DFT results

When Cl impurity at the Σ27 (115)/[1-10] symmetric tilt grain boundary in fcc Cu (number of solute atoms per unit GB area = 1.0 nm⁻²) is calculated with DFT (r2SCAN) (remark: this method missed its lab check; may depend on the cell's size), the E_seg at the most stable site (reference: most stable site in bulk Cu, negative = bound) is -0.53 eV.
We ran ωB97M-V/SMD//B3LYP-D4 with no outer waters on the aqueous equilibrium [MoO(OH)3(H2O)] + C6H8O7 ⇌ [MoO(C6H5O7)(H2O)2] + 2 H2O (ligand, in any protonation state: citrate) (remark: not checked against measurements, and ωB97M-V/SMD's mean absolute error on binding constants is 9.3 log units) and found that its logarithmic equilibrium constant log K at 25 °C is 5.6 and its ΔrG° at 25 °C is -31.9 kJ/mol.
We ran DFT-PBEsol on hydrogen diffusion along the (11-24)[1-100] symmetric tilt grain boundary in hexagonal close-packed ruthenium (remark: the same calculation in r2SCAN missed its lab check) and found that its Q ∥ [1-100] (incl. any defect formation) is 0.84 eV, its Q ∥ [22-4-3] (incl. any defect formation) is 0.73 eV, its activation energy in the easiest direction minus the bulk value is 0.15 eV and its ΔQ + E_seg for the direction of lowest activation energy, with ΔQ = Qgb − Q_bulk is -0.26 eV.
We ran PBEsol on HSE06 geometries on Al on Ga's site next to Li on Ga's site in β-Ga2O3 (C2/m) (charge -1, spin 1/2, on the Ga site with 4 O at a mean 1.84 Å and the Ga site with 6 O at a mean 2.00 Å, about C1 symmetry, nucleus: Ga with 4 O at 1.83 to 1.86 Å, 4.27 Å from the atom with the most spin) and found that its ⁶⁹Ga quadrupole coupling constant is 14.5 MHz and its net spin within the atom's Voronoi cell is -0.001 electrons.
We ran DFT (r2SCAN) on a Zn atom (bonded to 4 O; 3.96 Å from the defect) at an O vacancy holding one H (charge -1; as H on metal; the missing O was bonded to 3 Ga; nearest metals Ga at 1.5 Å, Ga at 1.9 Å, Ga at 2.0 Å, Zn at 2.5 Å and Zn at 3.4 Å) in amorphous gallium-zinc oxide (1:2 Ga:Zn) (remark: such values missed their lab check; a learned potential made the glass; it may ionize in a larger cell; metals trap two of the electrons, and in HSE06 such forms are almost never as stable as charge +1) and found that its ⁶⁷Zn NMR quadrupolar coupling parameter C_Q is -24.0 MHz and its EFG tensor asymmetry is 0.67.
We ran DFT (r2SCAN) on the (B(Ga)–Cd(Ga)) defect complex in hexagonal GaN (charge -1, C1 symmetry, local vibrational mode: the 2nd highest of 7) (remark: may lie within the host's longitudinal optical band) and found that its harmonic wavenumber is 766 1/cm and its harmonic vibrational frequency with the defect's ¹¹B replaced by ¹⁰B is 777 1/cm.
When the reaction Co(tmeda)(C2H5)Cl* → Co(tmeda)Cl* + C2H5* on Co(0001) (tmeda: tetramethylethylenediamine) is calculated with harmonic transition-state theory on RPBE//rev-vdW-DF2 (remark: a pose with a barely broken bond is lower; the path may rise further; the barrier may be far too high, as the path may not begin at the reactant's lowest pose; only an estimate, as no saddle converged), the log10 kb (s⁻¹ per site, unit coverages) at 300 °C is -5.6.
We ran r²SCAN+rVV10//rev-vdW-DF2 on the dissociation of adsorbed BH3 into adsorbed BH2 and H on O-precovered Mo(110) (10.7 O atoms per nm²) (1.12 nm² surface supercell) (remark: the same calculation in rev-vdW-DF2 missed its lab check on clean surfaces' barriers; the layer has a lower arrangement that the search missed; the layer rearranges into a higher form than its reference, and a lower one may exist) and found that its ETS(covered) − ETS(clean), both relative to the gas phase is 0.56 eV.
We ran ωB97M-V/C-PCM//B3LYP-D4 on the splitting of the silicon model compound Si(SiH3)(OH)2-SiH3 at the Si-Si bond by the OH⁻ anion in water (without additional explicit water molecules, etchant 1 mol L⁻¹, associative route) (remark: this method missed its lab check; with so few waters the barrier may be far off) and found that its activation free energy at 25 °C (largest rise from the reactants or any earlier minimum) is 47.8 kJ/mol and its base-10 logarithm of the per-bond Eyring rate in s⁻¹ at 25 °C and an etchant concentration of 1 mol L⁻¹ is 4.4.
We ran rev-vdW-DF2 on an ordered monolayer of the amine C10H6F17N (R-NH2 → RNH2*, R = 1H,1H,2H,2H-perfluorodecyl) on clean AlN(10-10) (surface density 2.16 molecules per nm², 1 in each cell) (remark: this kind of calculation missed its lab check; protons moved, so the layer isn't quite the equation's product) and found that its monolayer thickness d between the uppermost atoms of the uncoated substrate and of the molecules, neglecting H is 9.4 Å.
We ran HSE06 ΔSCF on r²SCAN geometries on an O atom (neighbours Zn at 1.99 Å (which has 4 O), In at 2.12 Å (4 O), In at 2.19 Å (6 O), In at 2.29 Å (5 O); 2.43 Å from the defect) at an O vacancy holding one H (charge +1; as H on metal; the missing O was bonded to 4 In; nearest metals In at 2.1 Å, In at 2.2 Å, In at 2.4 Å, In at 2.7 Å and Zn at 3.0 Å) in In-Ga-Zn oxide (amorphous, 2:1:3 metal atomic ratio) (remark: not checked against measurements; a learned potential made the glass; without the cell's charged background, about 0.2 eV higher per unit of positive charge) and found that its O 1s chemical shift in binding energy, referenced to the average of all O sites in the defect-free film is 0.41 eV.
When the band of the O-H stretch of hydrogen-bonded OH bonded to Si (the 2nd highest in wavenumber of 3 such; one mode per cell) at the reacting site after the step O-H* + SiMe3(OMe) → O-SiMe2(OMe)* + CH4 on SiO2 (amorphous, surface OH: 4.1 nm⁻²) (1.5 nm² supercell) is calculated with rev-vdW-DF2 (remark: such values missed their lab check in r2SCAN+rVV10; one small patch, and a learned potential made the glass; the product may have lower forms), the harmonic wavenumber is 3216 1/cm.
We ran rev-vdW-DF2 on the formation of CCCHCC* and H* from CHCCHCC* on the Al/Co-terminated CoAl(110) slab with Al preadsorbed at an areal density of 14.3 nm⁻² (0.91 nm² surface supercell) (remark: not checked against measurements; the surface itself rearranges) and found that its surface reaction energy ΔE, each adsorbate in its own cell is 0.25 eV.
We ran DFT (r2SCAN) on Hf on Si's site next to a vacancy of N in beta-Si3N4 (P63/m) (on the N site with 3 Si neighbours at a mean 1.73 Å, net spin 0 μB at charge +3 and 1 μB at charge +2, in a metastable form at charge +2) (remark: one charge is never the lowest (negative U); one vibration describes it poorly; one charge would lose its carrier to a band; such barriers missed their lab check, and real ones can be far lower) and found that its Eb,p (classical, CC diagram, q = +2 before capture) is 0.60 eV.
We ran ωB97X-D3(BJ) on the gas-phase oxidative addition of SiH2Cl2 to the Ir amidinate Ir(Me-amd)(CO) to give Ir(Me-amd)(SiH2Cl)Cl(CO) (Me-amd: N,N'-dimethylacetamidinate) and found that its ΔSr(T = 298 K, P = 1 bar) is -185.4 J/(mol K) and its ZPE contribution to the enthalpy of reaction is 4.2 kJ/mol.
We ran DFT (r2SCAN) on an In atom (bonded to 6 O; 3.48 Å from the defect) at an O vacancy (charge +2; the missing O was bonded to 2 In and 1 Ga; nearest metals Ga at 2.1 Å, In at 2.4 Å, In at 2.4 Å, Zn at 2.9 Å and In at 3.5 Å) in In-Ga-Zn oxide (amorphous, 10:1:1 metal atomic ratio) (remark: such values missed their lab check, which had only other elements; a learned potential made the glass) and found that its ¹¹⁵In quadrupole coupling C_Q (eQV_zz/h) is -141 MHz and its EFG tensor asymmetry is 0.88.